Computed values

compound; method; remark; n-type Schottky barrier [eV]; p-type Schottky barrier [eV]
orthorhombic NiGe(001)/orthorhombic Rh₂O₃(100) stack; r²SCAN+rVV10 with HSE06 band edges; this method failed a lab check: a barrier's change between two metals on one substrate; 1.16; 1.41
bcc Na(110)/SiC(110) [F4̄3m] stack; r²SCAN+rVV10 with HSE06 band edges; this method failed a lab check: a barrier's change between two metals on one substrate; 0.296; 1.93
cubic RhSi(100)/monoclinic Bi₂Se₃O₁₀(110) stack; r²SCAN+rVV10 with HSE06 band edges; this method failed a lab check: a barrier's change between two metals on one substrate; 1.02; 3.67
fcc Pd(110)/C-type Gd₂O₃(110) stack; r²SCAN+rVV10 with HSE06 band edges; "this method failed a lab check: a barrier's change between two metals on one substrate; 4f levels left out"; 2.49; 2.90
face-centered cubic Ag(100)/monoclinic Sc₂Si₂O₇(110) stack, coincidence cell 3; r²SCAN+rVV10 with HSE06 band edges; this method failed a lab check: a barrier's change between two metals on one substrate; 1.72; 4.66
fluorite-type PtIn₂(111)/GaSe(0001) [P6₃/mmc] stack; r²SCAN+rVV10 with HSE06 band edges; this method failed a lab check: a barrier's change between two metals on one substrate; 0.412; 1.38
monoclinic Pd₇Se₂(001)/cubic SiGe(110) stack; r²SCAN+rVV10 with HSE06 band edges; this method failed a lab check: a barrier's change between two metals on one substrate; 0.867; 0.141
cubic HfC(100)/monoclinic Ba₃As₁₄(010) stack, coincidence cell 2; r²SCAN+rVV10 with HSE06 band edges; this method failed a lab check: a barrier's change between two metals on one substrate; 0.686; 1.07
cubic LaRu₂(110)/rhombohedral MgTiO₃(011̄2) stack; r²SCAN+rVV10 with HSE06 band edges; this method failed a lab check: a barrier's change between two metals on one substrate; 0.989; 4.28
IrO₂/GaP(100) Schottky contact; r²SCAN with HSE06 band edges; "this method failed a lab check: a barrier's change between two contacts on one III–V crystal; this method failed a lab check: a barrier's change between two nitrides or other such compounds on Si or Ge"; 1.46; 0.773
Zn/InAlAs₂(001) Schottky contact; r²SCAN with HSE06 band edges; "this method failed a lab check: a barrier's change between two contacts on one III–V crystal; this method failed a lab check: a barrier's change between two nitrides or other such compounds on Si or Ge"; 0.550; 0.810
fcc Pt(111)/orthorhombic BeSiN₂(010) stack, coincidence cell 3; r²SCAN+rVV10 with HSE06 band edges; this method failed a lab check: a barrier's change between two metals on one substrate; 3.81; 2.70